Computed values

rev-vdW-DF2 predicts that the decomposition of chemisorbed or physisorbed CH<sub>3</sub>CH<sub>2</sub>CHC to surface-bound CH<sub>3</sub>CHCHC and H on Al/Ni-terminated NiAl(110) (remark: not checked against measurements) has a ΔE<sub>rxn</sub> (species adsorbed separately) of 0.37 eV. PBE0-D3(BJ)/SMD//B3LYP-D4 predicts that the aqueous cleavage of the Si-Si bond of SiH2(OH)-SiH2CH3 (a cluster model of carbon-doped silicon) by HF (3 further explicit waters, etchant at 1 mol/L, associative path) (remark: this method missed its lab check) has a G<sub>rel</sub> of the reactant complex (RC) at 25 °C, with the infinitely separated reactants set to zero of 15.8 kJ/mol, a free energy ΔG of the reaction intermediate referenced to infinitely separated reactants (adduct, 25 °C) of 62.2 kJ/mol, a Gibbs free energy of TS2 (Si–Si cleavage and H transfer) relative to the separated reactants at 25 °C of 102.9 kJ/mol and a Gibbs free energy of the product complex relative to the separated reactants at 25 °C of -83.2 kJ/mol. ωB97M-V//ωB97X-D3(BJ) gives gaseous IrCl3 (name: iridium trichloride) (remark: not checked against measurements; a ground state's spin is unsure) a first adiabatic ionization energy of 9.59 eV, an adiabatic electron affinity of 3.55 eV and a vertical electron detachment energy of the anion of 3.72 eV. r2SCAN with HSE06 band edges predicts that Sn<sub>B</sub> in c-BN (remark: a further charge may be stable; this method missed its lab check) has a q<sub>max</sub> (stable charge states) of 1 e and a lowest charge state that is stable of 0.00 e.